Computed values

We ran r²SCAN+rVV10 on ThSiBr (P-3m1) and found that its Si–Si nearest-neighbor distance is 2.38 Å, its nearest-neighbour Th–Si distance is 3.02 Å and its nearest-neighbour Th–Br distance is 3.13 Å. When ZrNbW (Imma) is calculated with DFT (r2SCAN), the W–W nearest-neighbor distance is 2.71 Å, the nearest-neighbour Nb–W distance is 2.73 Å and the nearest-neighbour Zr–Nb distance is 3.19 Å. We ran DFT (r2SCAN) on Sc2Rh5Si (Pbam) and found that its nearest-neighbour Rh–Si distance is 2.48 Å and its nearest-neighbour Sc–Rh distance is 2.65 Å. We ran DFT (r2SCAN) on Fe5Co3 (Cmmm) and found that its nearest-neighbour Fe–Co distance is 2.45 Å and its Fe–Fe nearest-neighbor distance is 2.46 Å. When YGa (Cmcm) is calculated with DFT (r2SCAN), the Ga–Ga nearest-neighbor distance is 2.59 Å and the nearest-neighbour Y–Ga distance is 3.05 Å. When BaRhPt2Ga4 (R-3m) is calculated with DFT (r2SCAN), the nearest-neighbour Pt–Ga distance is 2.60 Å, the nearest-neighbour Rh–Ga distance is 2.62 Å and the nearest-neighbour Ba–Ga distance is 3.34 Å. When Cs3Hf2P5S18 (Cc) is calculated with r²SCAN+rVV10, the nearest-neighbour P–S distance is 1.96 Å, the nearest-neighbour Hf–S distance is 2.55 Å and the nearest-neighbour Cs–S distance is 3.50 Å. We ran r²SCAN+rVV10 on Y6SbSe5 (C2/m) and found that its nearest-neighbour Y–Se distance is 2.83 Å and its nearest-neighbour Y–Sb distance is 2.99 Å. We ran DFT (r2SCAN) on C14 Laves phase ThMn2 (P63/mmc) and found that its Mn–Mn nearest-neighbor distance is 2.78 Å and its nearest-neighbour Th–Mn distance is 3.26 Å. When SnBi2Po4 (R-3m) is calculated with r²SCAN+rVV10, the nearest-neighbour Bi–Po distance is 3.15 Å and the nearest-neighbour Sn–Po distance is 3.22 Å. We ran r²SCAN+U on HgIn2UI6 (P1) and found that its nearest-neighbour U–I distance is 2.99 Å, its nearest-neighbour Hg–In distance is 3.30 Å and its nearest-neighbour In–I distance is 3.30 Å. We ran r²SCAN+rVV10 on Tl5Pb3Br12 (P-62m) and found that its nearest-neighbour Pb–Br distance is 2.97 Å and its nearest-neighbour Tl–Br distance is 3.19 Å. When Na2OsO5(O2) (P21) is calculated with DFT (r2SCAN), the O–O nearest-neighbor distance is 1.21 Å, the nearest-neighbour Os–O distance is 1.73 Å and the nearest-neighbour Na–O distance is 2.27 Å. When MnAu3Zn (P21/m) is calculated with DFT (r2SCAN), the nearest-neighbour Au–Zn distance is 2.72 Å and the nearest-neighbour Mn–Au distance is 2.73 Å. When Ca2Pd5Si3 (Ibam) is calculated with DFT (r2SCAN), the nearest-neighbour Pd–Si distance is 2.35 Å and the nearest-neighbour Ca–Pd distance is 3.09 Å. When Sc4N2S3 (C2/m) is calculated with DFT (r2SCAN), the nearest-neighbour Sc–N distance is 1.98 Å and the nearest-neighbour Sc–S distance is 2.55 Å. When SrAu2InGa (I-4m2) is calculated with DFT (r2SCAN), the nearest-neighbour Au–Ga distance is 2.73 Å, the nearest-neighbour Au–In distance is 2.73 Å and the nearest-neighbour Sr–Au distance is 3.42 Å. When Y8CoGa3 (P63mc) is calculated with DFT (r2SCAN), the nearest-neighbour Y–Co distance is 2.70 Å and the nearest-neighbour Y–Ga distance is 2.94 Å. We ran DFT (r2SCAN) on Y2Ni2SiC (Immm) and found that its nearest-neighbour Ni–C distance is 1.79 Å, its nearest-neighbour Ni–Si distance is 2.29 Å and its nearest-neighbour Y–C distance is 2.53 Å. We ran r²SCAN+U on Rb2LiNpCl6 (C2/m) and found that its nearest-neighbour Li–Cl distance is 2.57 Å, its nearest-neighbour Np–Cl distance is 2.74 Å and its nearest-neighbour Rb–Cl distance is 3.31 Å. When Cr2MnZnN (Amm2) is calculated with DFT (r2SCAN), the nearest-neighbour Mn–N distance is 1.98 Å, the nearest-neighbour Cr–N distance is 1.99 Å and the nearest-neighbour Mn–Zn distance is 2.68 Å. When MgAgGa6 (Cmmm) is calculated with DFT (r2SCAN), the Ga–Ga nearest-neighbor distance is 2.65 Å, the nearest-neighbour Ag–Ga distance is 2.70 Å and the nearest-neighbour Mg–Ga distance is 2.90 Å. When Cs2NaTlBr6 (Fm-3m) is calculated with r²SCAN+rVV10, the nearest-neighbour Tl–Br distance is 2.74 Å, the nearest-neighbour Na–Br distance is 2.84 Å and the nearest-neighbour Cs–Br distance is 3.94 Å. When Ra2Cu2PuSe5 (C2/m) is calculated with r²SCAN+rVV10, the nearest-neighbour Cu–Se distance is 2.43 Å, the nearest-neighbour Pu–Se distance is 2.82 Å and the nearest-neighbour Ra–Se distance is 3.25 Å. When NiCu2Zn3 (P4/mmm) is calculated with DFT (r2SCAN), the nearest-neighbour Ni–Zn distance is 2.48 Å and the nearest-neighbour Cu–Zn distance is 2.56 Å. When Ba5LaTe6 (C2/m) is calculated with r²SCAN+rVV10, the nearest-neighbour La–Te distance is 3.30 Å and the nearest-neighbour Ba–Te distance is 3.45 Å. When Rh4CuAl5 (P4/mmm) is calculated with DFT (r2SCAN), the nearest-neighbour Cu–Al distance is 2.57 Å and the nearest-neighbour Rh–Al distance is 2.57 Å. When Ba5As2OSe (Cmc21) is calculated with r²SCAN+rVV10, the nearest-neighbour Ba–O distance is 2.43 Å, the nearest-neighbour Ba–Se distance is 3.20 Å and the nearest-neighbour Ba–As distance is 3.31 Å. When BiNiPaO6 (P312) is calculated with r²SCAN+U, the nearest-neighbour Ni–O distance is 2.08 Å, the nearest-neighbour Bi–O distance is 2.10 Å and the nearest-neighbour Pa–O distance is 2.20 Å. We ran DFT (r2SCAN) on CaCu2Au4 (I4/mmm) and found that its Cu–Cu nearest-neighbor distance is 2.60 Å, its Au–Au nearest-neighbor distance is 2.76 Å and its nearest-neighbour Ca–Au distance is 2.91 Å. When benitoite-type TlGe3TaO9 is calculated with DFT (r2SCAN), the nearest-neighbour Ge–O distance is 1.73 Å, the nearest-neighbour Ta–O distance is 1.97 Å and the nearest-neighbour Tl–O distance is 2.98 Å. We ran r²SCAN+rVV10 on C9H8Cl2O (P21/c) and found that its nearest-neighbour C–H distance is 1.08 Å, its nearest-neighbour C–O distance is 1.22 Å, its C–C nearest-neighbor distance is 1.38 Å and its nearest-neighbour C–Cl distance is 1.76 Å.